First-principles data

When an inhibitor layer of dichlorodimethylsilane (bound by SiMe2Cl2 → SiC2H6* + 2 Cl*) on W (110), bare (supercell area of 1.48 nm²) is calculated with r2SCAN+rVV10 (remark: this method missed its lab check on layers' densities and losses; its electronic state is in doubt), the saturation uptake per unit area, until sites run out or further molecules gain over 0.7 eV less than the first is 2.0 molecules per nm². When an inhibitor layer of aniline (bound by aniline → C6H6N* + H*, opening a bond of the surface) on F/NH-terminated amorphous Si3N4 (4.3 F nm⁻², 4.3 NH nm⁻²) (supercell area of 1.16 nm²) is calculated with rev-vdW-DF2//r2SCAN+rVV10 (remark: r2SCAN+rVV10 missed its lab check on layers' densities and losses; one patch of a glass that a learned potential made; the slab has a lower form; this layer may not form), the saturation uptake per unit area, until sites run out or further molecules gain over 0.8 eV less than the first is 3.4 molecules per nm². We ran r2SCAN+rVV10 on an inhibitor layer of pentanenitrile (bound by BuCN → C5H8N* + ½ H2) on clean (100)-oriented TiN surface (supercell area of 1.78 nm²) (remark: this method missed its lab check on layers' densities and losses) and found that its saturation uptake per unit area, until sites run out or further molecules gain over 0.5 eV less than the first is 2.8 molecules per nm². We ran r2SCAN+rVV10 on an inhibitor layer of benzaldehyde (bound by benzaldehyde → C7H5O* + ½ H2) on bare Cu(111) (1.48 nm² cell) (remark: this method missed its lab check on layers' densities and losses; the full layer is unfavourable at 200 °C and 100 Pa; this layer may not form) and found that its saturation uptake per unit area, until sites run out or further molecules gain over 0.5 eV less than the first is 4.7 molecules per nm². When an inhibitor layer of benzoic acid (bound by PhCOOH + OH* → C7H5O2* + H2O) on amorphous SiO2 with 4.1 OH per nm² (1.45 nm² cell) is calculated with optB88-vdW//r2SCAN+rVV10 (remark: r2SCAN+rVV10 missed its lab check on layers' densities and losses; one patch of a glass that a learned potential made; the slab has a lower form), the saturation uptake per unit area, until sites run out or further molecules gain over 0.7 eV less than the first is 3.4 molecules per nm². When an inhibitor layer of butanoic acid (bound by nPrCOOH + OH* → C4H7O2* + H2O) on amorphous Al2O3 surface bearing 7.2 OH groups per nm² (supercell area of 1.11 nm²) is calculated with rev-vdW-DF2//r2SCAN+rVV10 (remark: r2SCAN+rVV10 missed its lab check on layers' densities and losses; one patch of a glass that a learned potential made; the slab has a lower form), the saturation uptake per unit area, until sites run out or further molecules gain over 1.0 eV less than the first is 4.5 molecules per nm². We ran r2SCAN+rVV10 on an inhibitor layer of isopropanol (bound by iPrOH → C3H7O* + ½ H2) on Mo (110), bare (supercell area of 1.54 nm²) (remark: this method missed its lab check on layers' densities and losses; the full layer's count is a toss-up) and found that its saturation uptake per unit area, until sites run out or further molecules gain over 1.3 eV less than the first is 4.6 molecules per nm². We ran optB88-vdW//r2SCAN+rVV10 on an inhibitor layer of 3-hexyne (bound by hexyne + H* → C6H11*) on amorphous TiO2 surface bearing 4.1 OH groups per nm² (supercell area of 1.46 nm²) (remark: r2SCAN+rVV10 missed its lab check on layers' densities and losses; one patch of a glass that a learned potential made; sensitive to the site) and found that its saturation uptake per unit area, until sites run out or further molecules gain over 0.7 eV less than the first is 2.7 molecules per nm². We ran rev-vdW-DF2//r2SCAN+rVV10 on an inhibitor layer of bis(dimethylamino)dimethylsilane (bound by SiMe2(NMe2)2 → SiC6H17N2* + ½ H2) on Ru (0001), bare (supercell area of 1.57 nm²) (remark: r2SCAN+rVV10 missed its lab check on layers' densities and losses) and found that its saturation uptake per unit area, until sites run out or further molecules gain over 1.5 eV less than the first is 1.9 molecules per nm². When an inhibitor layer of pyridine (bound by pyridine → pyridine*) on hydroxylated monoclinic ZrO2(-111), with 4.5 bridging OH per nm² (1.33 nm² cell) is calculated with HSE06-D3(BJ)//r2SCAN+rVV10 (remark: r2SCAN+rVV10 missed its lab check on layers' densities and losses; this layer may not form), the saturation uptake per unit area, until sites run out or further molecules gain over 0.5 eV less than the first is 3.8 molecules per nm². When an inhibitor layer of acetylacetone (enol) (bound by Hacac + OH* → C5H7O2* + H2O) on amorphous HfO2 surface bearing 6.7 OH groups per nm² (supercell area of 1.19 nm²) is calculated with HSE06-D3(BJ)//r2SCAN+rVV10 (remark: r2SCAN+rVV10 missed its lab check on layers' densities and losses; one patch of a glass that a learned potential made), the saturation uptake per unit area, until sites run out or further molecules gain over 1.1 eV less than the first is 3.3 molecules per nm². We ran rev-vdW-DF2//r2SCAN+rVV10 on an inhibitor layer of acetic acid (bound by AcOH + H* → C2H3O2* + H2) on silicon (100) surface, 2×1 dimer reconstruction, with one hydrogen atom on each dimer atom (supercell area of 1.18 nm²) (remark: r2SCAN+rVV10 missed its lab check on layers' densities and losses; this layer may not form) and found that its saturation uptake per unit area, until sites run out or further molecules gain over 0.5 eV less than the first is 6.8 molecules per nm². When an inhibitor layer of butanethiol (bound by BuSH + OH* → C4H9S* + H2O) on amorphous MoO3 with an OH density of 4.1 nm⁻², as a model of native Mo oxide (supercell area of 1.46 nm²) is calculated with HSE06-D3(BJ)//r2SCAN+rVV10 (remark: r2SCAN+rVV10 missed its lab check on layers' densities and losses; one patch of a glass that a learned potential made; the full layer is unfavourable at 200 °C and 100 Pa; this layer may not form), the saturation uptake per unit area, until sites run out or further molecules gain over 0.5 eV less than the first is 4.1 molecules per nm².